Computed values

NbCoAl$_{2}$ (I-4m2) by MACE-MPA-0 (machine-learned potential) → elastic stiffness constant C$_{44}$ 47.38 GPa, Poisson's ratio (Voigt–Reuss–Hill average) 0.401
h-BN (P63/mmc), +3% biaxial strain in the (0001) plane by rev-vdW-DF2 → unit-cell parameter a 2.585 angstrom, c lattice constant 6.578 angstrom, ρ$_{calc}$ 2.165 g/cc, average nearest-neighbour interatomic distance 1.493 angstrom, minimum distance from B to its nearest neighbors 1.493 angstrom, distance from B to its farthest first-shell neighbor 1.493 angstrom [observed: unstrained BN (h-BN, P63/mmc): density 2.27 g/cm³; unstrained BN (hexagonal (h-BN), P63/mmc): a = 2.504, c = 6.666 Å]
ordered Ge$_{0.5}$Si$_{0.5}$O$_{2}$ (C2), +1.5% uniaxial strain along [001] by PBEsol → energy difference ΔE with respect to the unstrained lattice 0.121 meV per atom, uniaxial stress (tension positive) 0.169 GPa
hcp Mg (P6$_{3}$/mmc), -2% biaxial strain in the (0001) plane by PBE → electronic DOS in a window of about ±0.2 eV centered on the Fermi energy 0.404 states/eV per atom, avg. Fermi velocity v$_{F}$ 10.01 10⁵ m/s, ⟨σ$_{∥}$⟩ (tension positive) -1.658 GPa
MnFeCoNi (Pmmm) by SevenNet-l3i5 (machine-learned potential) (remark: doubtful: it relaxed to a cell whose proportions differ from the given one's by over 8%) → minimum optical phonon frequency ω$_{min}$ at the Γ point (imaginary modes negative) 100.5 cm^-1
NbW (Cmmm) by rSCAN (remark: doubtful: it includes the strain energy of another functional's geometry) → enthalpy of formation 0.0 eV/atom
La$_{3}$Ti$_{2}$N$_{3}$O$_{4}$ (I-4m2) by PBEsol0 → computed smallest direct gap 2.880 eV
CdZn2HgSe2Te2 (Cmm2) by r2SCAN → directionally averaged hole effective mass (harmonic mean) 0.148 mₑ